Task: estimate the TM result for Au₁₂Ag₃Al (P4/mmm, no. 123).
Answer: mean density of states in a window of roughly ±0.4 eV centred on E_F 0.302 states/eV per atom

Q: What does HSE06 hybrid DFT give for La₆Ir₂CoAu (R3, no. 146)?
A: The mean density of states in a window of roughly ±0.4 eV centred on E_F is 0.634 states/eV per atom.

Task: estimate the SOGGA result for a neutral Pt-on-Si antisite (site 2 of 3) in La2Pt3InSi4 (P-4m2) (30-atom cell).
Answer: mean density of states in a window of roughly ±0.4 eV centred on E_F 0.349 states/eV per atom

Q: What does optPBE-vdW give for Sr₂Cu₄AlGe₃ (P4̄m2, no. 115)?
A: The mean density of states in a window of roughly ±0.4 eV centred on E_F is 0.424 states/eV per atom.